Computed values

## Ca2PN3 in Cmce
r2SCAN+D3(BJ) results
formation energy: -1.41 eV/atom

## BaCuBiAs in P4/nmm
r2SCAN meta-GGA results
remark: doubtful: it includes the strain energy of another functional's geometry
formation energy: -0.64 eV/atom

## Mg3Hg2Se5 in I-4m2
DFT (PBEsol) results
formation energy: -0.80 eV/atom

## tetragonal CaRuIrSi2 in I-4m2
DFT-LDA results
remark: doubtful: it includes the strain energy of another functional's geometry
formation energy: -0.86 eV/atom

## orthorhombic NbV2C in Cmcm
r2SCAN meta-GGA results
formation energy: -0.45 eV/atom

## rhombohedral TiSnPtS6 in R3, sheet, 1 layer
r2SCAN+rVV10 results
remark: doubtful: it includes the strain energy of another functional's geometry
formation energy: -0.76 eV/atom

## LuInI6 in C2
DFT-LDA results
remark: doubtful: it includes the strain energy of another functional's geometry
formation energy: -1.27 eV/atom

## Ni2AgCuAl6 in P3m1
HSE06 hybrid DFT results
remark: doubtful: it includes the strain energy of another functional's geometry
formation energy: -0.38 eV/atom

## orthorhombic ScZr2P in Cmcm
MS-PBEl results
remark: doubtful: it includes the strain energy of another functional's geometry
formation energy: -0.83 eV/atom

## orthorhombic YSc2CuAl3Ge2 in Amm2
r2SCAN meta-GGA results
formation energy: -0.70 eV/atom

## orthorhombic ScAuSnS2Se in Cmcm
r2SCAN meta-GGA results
formation energy: -1.04 eV/atom

## orthorhombic Sr2IrGe in Amm2
r2SCAN+SOC results
remark: doubtful: it includes the strain energy of another functional's geometry
formation energy: -0.53 eV/atom

## hexagonal Sc2CoAl3 in P63/mmc
r2SCAN meta-GGA results
formation energy: -0.55 eV/atom

## orthorhombic NbNi4 in Imma
PET-OMat-S (machine-learned potential) results
formation energy: -0.19 eV/atom

## tetragonal ZrRu2Si2 in I4/mmm
DFT (PBEsol) results
formation energy: -0.81 eV/atom

## orthorhombic HfZr5GaBi2 in Amm2
rev-vdW-DF2 results
remark: doubtful: it includes the strain energy of another functional's geometry
formation energy: -0.41 eV/atom

## rhombohedral CsReCl6 in R-3
r2SCAN meta-GGA results
formation energy: -1.25 eV/atom

## La6SbTe3S2 in C2/m
BEEF-vdW results
remark: doubtful: it includes the strain energy of another functional's geometry
formation energy: -1.72 eV/atom

## VTa2NbC4 in R-3m
r2SCAN meta-GGA results
formation energy: -0.67 eV/atom

## BaSrAl2 in Cmcm
DFT (PBEsol) results
formation energy: -0.17 eV/atom

## orthorhombic Sr2Ag2TeSBr2 in Imma
BEEF-vdW results
remark: doubtful: it includes the strain energy of another functional's geometry
formation energy: -1.28 eV/atom

## trigonal In2GaAs2Sb in P-3m1
PET-OMat-S (machine-learned potential) results
formation energy: 0.01 eV/atom

## tetragonal Sc3Pd2 in P4/mbm
r2SCAN+rVV10 results
remark: doubtful: it includes the strain energy of another functional's geometry
formation energy: -0.72 eV/atom

## CoPSe in Pbca
WC results
remark: doubtful: it includes the strain energy of another functional's geometry
formation energy: -0.50 eV/atom

## monoclinic Y4Ga3Au in Cm
PET-OMAD-S (machine-learned potential) results
formation energy: -0.72 eV/atom

## triclinic Sn2TiTe3Se3 in P1
HSE06 hybrid DFT results
remark: doubtful: it includes the strain energy of another functional's geometry
formation energy: -0.43 eV/atom

## tetragonal TaPt4 in I4/m
DFT-LDA results
remark: doubtful: it includes the strain energy of another functional's geometry
formation energy: -0.56 eV/atom

## cubic YSc3Rh4Te4 in P-43m
MACE-MPA-0+D3(BJ) (machine-learned potential) results
formation energy: -1.09 eV/atom

## tetragonal ScPtCu in I4mm
PET-OMat-S (machine-learned potential) results
formation energy: -0.74 eV/atom

## BaSrTl2I6 in R3
r2SCAN meta-GGA results
formation energy: -1.63 eV/atom

## monoclinic Cd3TeSe2 in C2
r2SCAN meta-GGA results
remark: doubtful: it includes the strain energy of another functional's geometry
formation energy: -0.58 eV/atom

## RbO8 in P-1
r2SCAN+D3(BJ) results
formation energy: -0.28 eV/atom